First-principles data

DFT-PBE run on In3Ga3AlSb7 [R3m], -2% uniaxial strain along [0001] finished: average Poisson strain = 0.453 %